Simulation summary

r²SCAN run on tetragonal Ba₄Mg (space group I4/mmm) finished: ΔHf = -0.03 eV/atom